First-principles data

rock-salt PbSe [Fm-3m] was studied in DFT (PBE), where its mass per unit volume equals 7.926 g/cm^3, its nearest-neighbor distance averaged over all atoms equals 3.106 Å, its a equals 6.213 Å and its avg. NN distance at the Pb site (6 neighbors) equals 3.106 Å. In the lab, PbSe (Fm-3m) shows a density of 8.15 g/cm³ (300 K) and a = 6.15 Å (NaCl type).

Within PBE+D3(BJ), PtSSe [C2, No. 5] is found to have a mass per unit volume of 9.070 g/cm^3, a nearest-neighbor distance averaged over all atoms of 2.436 Å, an a of 9.599 Å, a b of 7.342 Å, a c-axis length of 7.965 Å and a β (conventional cell) of 127.0 °.